Calculated properties

[r2SCAN] amorphous Ga-Zn oxide (Ga:Zn = 1:2), Zn atom (bonded to 4 O; 2.74 Å from the defect) at interstitial H (charge -1; as H on metal; nearest metals Zn at 1.6 Å, Zn at 2.0 Å, Zn at 2.7 Å, Zn at 2.9 Å and Zn at 3.0 Å) (remark: such values missed their lab check; a learned potential made the glass; usually not the lowest form at this charge; includes a lasting rearrangement of the glass): quadrupole coupling C_Q of ⁶⁷Zn = 29.0 MHz, field-gradient asymmetry η = 0.46
[HSE06 on r2SCAN geometries] amorphous Ga-Zn oxide (Ga:Zn = 5:1), Zn atom (bonded to 4 O and 1 H; to 4 O without the defect; 1.74 Å from the defect) at interstitial H (charge -1; as H on metal; nearest metals Ga at 1.7 Å, Zn at 1.7 Å, Ga at 3.0 Å, Ga at 3.1 Å and Ga at 3.2 Å) (remark: such values missed their lab check; a learned potential made the glass; usually not the lowest form at this charge; includes a lasting rearrangement of the glass): quadrupole coupling C_Q of ⁶⁷Zn = -17.3 MHz
[r2SCAN] a-InGaZnO (In:Ga:Zn = 2:1:3), Zn atom (with a share of the trapped electrons; neighbours O at 1.89, 1.94 and 2.10 Å; nearest metal Zn at 2.44 Å; 2.51 Å from the defect) at interstitial H (charge -1; as a hydroxyl; nearest metals Zn at 2.5 Å, Ga at 2.7 Å, Zn at 2.7 Å, In at 2.9 Å and In at 2.9 Å) (remark: such values missed their lab check; a learned potential made the glass; it may ionize in a larger cell; metals trap two of the electrons, and in HSE06 such forms are almost never as stable as charge +1; includes a lasting rearrangement of the glass): quadrupole coupling C_Q of ⁶⁷Zn = 21.6 MHz, field-gradient asymmetry η = 0.40
[r2SCAN] a-InGaZnO (In:Ga:Zn = 2:3:1), Zn atom (bonded to 4 O; 3.67 Å from the defect) at an O vacancy holding two H (charge 0; as two H on metals; the missing O was bonded to 1 In and 2 Ga; nearest metals In at 1.9 Å, Ga at 2.0 Å, Ga at 2.5 Å, Ga at 3.2 Å and Ga at 3.6 Å) (remark: such values missed their lab check; a learned potential made the glass; includes a lasting rearrangement of the glass): quadrupole coupling C_Q of ⁶⁷Zn = 20.1 MHz, field-gradient asymmetry η = 0.09
[r2SCAN] amorphous oxide of In and Zn in the atomic ratio 1:5, Zn atom (bonded to 5 O; 3.98 Å from the defect) at an O vacancy holding one H (charge +1; as H on metal; the missing O was bonded to 4 Zn; nearest metals Zn at 1.9 Å, Zn at 1.9 Å, Zn at 2.1 Å, Zn at 2.6 Å and Zn at 3.2 Å) (remark: such values missed their lab check; a learned potential made the glass): quadrupole coupling C_Q of ⁶⁷Zn = 21.7 MHz, field-gradient asymmetry η = 0.84
[HSE06 on r2SCAN geometries] a-InGaZnO (In:Ga:Zn = 4:2:3), Zn atom (bonded to 5 O; 3.58 Å from the defect) at an O vacancy holding one H (charge -1; as H on metal; the missing O was bonded to 1 In, 1 Ga and 1 Zn; nearest metals Ga at 1.8 Å, Zn at 2.5 Å, In at 2.6 Å, Zn at 3.0 Å and In at 3.5 Å) (remark: such values missed their lab check; a learned potential made the glass; it may ionize in a larger cell; metals trap two of the electrons, and in HSE06 such forms are almost never as stable as charge +1; the sign means little, as η is near 1): quadrupole coupling C_Q of ⁶⁷Zn = -13.1 MHz
[r2SCAN] amorphous oxide of In and Zn in the atomic ratio 1:3, Zn atom (bonded to 4 O; 2.64 Å from the defect) at interstitial H (charge -1; as a hydroxyl; nearest metals Zn at 2.5 Å, Zn at 2.6 Å, Zn at 2.7 Å, Zn at 2.7 Å and Zn at 2.8 Å) (remark: such values missed their lab check; a learned potential made the glass; it may ionize in a larger cell; metals trap two of the electrons, and in HSE06 such forms are almost never as stable as charge +1; includes a lasting rearrangement of the glass): quadrupole coupling C_Q of ⁶⁷Zn = 14.6 MHz, field-gradient asymmetry η = 0.85
[HSE06 on r2SCAN geometries] a-InGaZnO (In:Ga:Zn = 3:1:2), Zn atom (bonded to 3 O; to 4 O without the defect; 3.40 Å from the defect) at an O vacancy (charge +2; the missing O was bonded to 2 In, 1 Ga and 1 Zn; nearest metals In at 1.9 Å, Ga at 2.0 Å, In at 2.6 Å, In at 2.9 Å and Zn at 3.2 Å) (remark: such values missed their lab check; a learned potential made the glass; includes a lasting rearrangement of the glass): quadrupole coupling C_Q of ⁶⁷Zn = 46.7 MHz
[HSE06 on r2SCAN geometries] amorphous oxide of Ga and Zn in the atomic ratio 1:5, Zn atom (bonded to 4 O; 2.07 Å from the defect) at an O vacancy (charge +2; the missing O was bonded to 1 Ga and 3 Zn; nearest metals Zn at 1.8 Å, Zn at 2.1 Å, Zn at 2.3 Å, Ga at 2.5 Å and Zn at 3.2 Å) (remark: such values missed their lab check; a learned potential made the glass): quadrupole coupling C_Q of ⁶⁷Zn = 35.2 MHz
[HSE06 on r2SCAN geometries] amorphous oxide of In and Zn in the atomic ratio 1:1, Zn atom (bonded to 4 O at 1.95 to 1.99 Å), defect-free, melt-quenched sample 5 (remark: such values missed their lab check; a learned potential made the glass): quadrupole coupling C_Q of ⁶⁷Zn = 12.7 MHz
[LAK on r2SCAN geometries] amorphous In-Ga-Zn oxide (In:Ga:Zn = 2:1:2), Zn atom (bonded to 4 O; 2.40 Å from the defect) at an O vacancy holding two H (charge +2; as one H on metal and a hydroxyl; the missing O was bonded to 3 In and 1 Zn; nearest metals Zn at 1.9 Å, In at 2.1 Å, In at 2.2 Å, Ga at 3.7 Å and In at 3.8 Å) (remark: such values missed their lab check; a learned potential made the glass; the sign means little, as η is near 1): quadrupole coupling C_Q of ⁶⁷Zn = 4.9 MHz
[r2SCAN] a-InGaZnO (In:Ga:Zn = 1:1:2), Zn atom (bonded to 4 O at 1.88 to 2.39 Å), defect-free, melt-quenched sample 7 (remark: such values missed their lab check; a learned potential made the glass): quadrupole coupling C_Q of ⁶⁷Zn = 55.0 MHz, field-gradient asymmetry η = 0.30
[HSE06 on r2SCAN geometries] amorphous oxide of Ga and Zn in the atomic ratio 2:1, Zn atom (bonded to 4 O; 3.50 Å from the defect) at interstitial H (charge -1; as a hydroxyl; nearest metals Ga at 2.5 Å, Zn at 2.6 Å, Ga at 2.7 Å, Zn at 2.7 Å and Zn at 2.9 Å) (remark: such values missed their lab check; a learned potential made the glass; metals trap two of the electrons; includes a lasting rearrangement of the glass): quadrupole coupling C_Q of ⁶⁷Zn = 11.2 MHz
[LAK on r2SCAN geometries] a-InGaZnO (In:Ga:Zn = 1:1:4), Zn atom (bonded to 4 O; 3.37 Å from the defect) at interstitial H (charge -1; as H on metal; nearest metals In at 1.8 Å, In at 2.1 Å, Zn at 2.2 Å, Zn at 2.4 Å and Zn at 3.2 Å) (remark: such values missed their lab check; a learned potential made the glass; usually not the lowest form at this charge): quadrupole coupling C_Q of ⁶⁷Zn = -19.8 MHz
[HSE06 on r2SCAN geometries] a-InGaZnO (In:Ga:Zn = 4:1:1), Zn atom (bonded to 5 O; 3.18 Å from the defect) at interstitial H (charge -1; as H on metal; nearest metals Zn at 1.7 Å, In at 1.9 Å, In at 3.1 Å, Zn at 3.2 Å and In at 3.2 Å) (remark: such values missed their lab check; a learned potential made the glass; usually not the lowest form at this charge): quadrupole coupling C_Q of ⁶⁷Zn = 12.0 MHz
[HSE06 on r2SCAN geometries] a-InGaZnO (In:Ga:Zn = 3:1:1), Zn atom (bonded to 4 O; 2.70 Å from the defect) at interstitial H (charge -1; as H on metal; nearest metals In at 1.9 Å, In at 2.0 Å, Zn at 2.7 Å, Ga at 2.9 Å and In at 3.4 Å) (remark: such values missed their lab check; a learned potential made the glass; usually not the lowest form at this charge): quadrupole coupling C_Q of ⁶⁷Zn = 26.9 MHz
[HSE06 on r2SCAN geometries] a-InGaZnO (In:Ga:Zn = 1:3:6), Zn atom (bonded to 4 O at 1.89 to 2.10 Å) (the lower in coupling of 2 such), defect-free, melt-quenched sample 8 (remark: such values missed their lab check; a learned potential made the glass): quadrupole coupling C_Q of ⁶⁷Zn = -19.7 MHz
[LAK on r2SCAN geometries] amorphous-phase InGaZnO₄, Zn atom (bonded to 3 O and 1 H; to 4 O without the defect; 1.75 Å from the defect) at an O vacancy holding one H (charge -1; as H on metal; the missing O was bonded to 1 In, 2 Ga and 1 Zn; nearest metals Zn at 1.9 Å, Ga at 1.9 Å, In at 2.5 Å, Ga at 2.9 Å and Ga at 3.1 Å) (remark: such values missed their lab check; a learned potential made the glass; it may ionize in a larger cell; metals trap two of the electrons, and in HSE06 such forms are almost never as stable as charge +1; includes a lasting rearrangement of the glass): quadrupole coupling C_Q of ⁶⁷Zn = 23.6 MHz
[r2SCAN] amorphous In-Ga-Zn oxide (In:Ga:Zn = 2:1:1), Zn atom (neighbours O at 1.96, 2.02, 2.03 and 2.29 Å; H at 1.84 Å; nearest metal Ga at 2.88 Å; 1.77 Å from the defect) at an O vacancy holding one H (charge +1; as H on metal; the missing O was bonded to 1 In, 2 Ga and 1 Zn; nearest metals Ga at 1.8 Å, Zn at 1.8 Å, In at 2.2 Å, Ga at 2.9 Å and In at 3.7 Å) (remark: such values missed their lab check; a learned potential made the glass): quadrupole coupling C_Q of ⁶⁷Zn = 21.3 MHz, field-gradient asymmetry η = 0.65
[LAK on r2SCAN geometries] amorphous In-Zn oxide (In:Zn = 5:1), Zn atom (bonded to 4 O; 2.80 Å from the defect) at interstitial H (charge +1; as a hydroxyl; nearest metals Zn at 2.4 Å, In at 2.6 Å, In at 2.7 Å, In at 2.8 Å and Zn at 2.8 Å) (remark: such values missed their lab check; a learned potential made the glass): quadrupole coupling C_Q of ⁶⁷Zn = -22.0 MHz
[r2SCAN] amorphous oxide of In and Zn in the atomic ratio 1:2, Zn atom (bonded to 5 O; 3.86 Å from the defect) at interstitial H (charge -1; as H on metal; nearest metals Zn at 1.6 Å, In at 1.9 Å, Zn at 2.1 Å, Zn at 2.6 Å and Zn at 3.2 Å) (remark: such values missed their lab check; a learned potential made the glass; usually not the lowest form at this charge): quadrupole coupling C_Q of ⁶⁷Zn = -29.2 MHz, field-gradient asymmetry η = 0.21
[LAK on r2SCAN geometries] amorphous Ga-Zn oxide (Ga:Zn = 1:1), Zn atom (bonded to 4 O; 3.68 Å from the defect) at interstitial H (charge -1; as H on metal; nearest metals Ga at 1.5 Å, Zn at 2.1 Å, Ga at 2.7 Å, Zn at 2.9 Å and Ga at 3.1 Å) (remark: such values missed their lab check; a learned potential made the glass; usually not the lowest form at this charge; includes a lasting rearrangement of the glass): quadrupole coupling C_Q of ⁶⁷Zn = -19.1 MHz
[HSE06 on r2SCAN geometries] a-InGaZnO (In:Ga:Zn = 5:1:6), Zn atom (bonded to 4 O; to 5 O without the defect; 2.26 Å from the defect) at interstitial H (charge -1; as a hydroxyl; nearest metals Zn at 2.3 Å, In at 2.5 Å, Ga at 2.8 Å, In at 3.0 Å and Zn at 3.2 Å) (remark: such values missed their lab check; a learned potential made the glass; it may ionize in a larger cell; metals trap two of the electrons, and in HSE06 such forms are almost never as stable as charge +1; includes a lasting rearrangement of the glass): quadrupole coupling C_Q of ⁶⁷Zn = 26.0 MHz
[HSE06 on r2SCAN geometries] a-InGaZnO (In:Ga:Zn = 5:1:3), Zn atom (bonded to 5 O; 2.38 Å from the defect) at interstitial H (charge +1; as a hydroxyl; nearest metals Zn at 2.4 Å, Ga at 2.4 Å, In at 2.4 Å, In at 2.5 Å and Zn at 2.6 Å) (remark: such values missed their lab check; a learned potential made the glass; the sign means little, as η is near 1): quadrupole coupling C_Q of ⁶⁷Zn = -21.8 MHz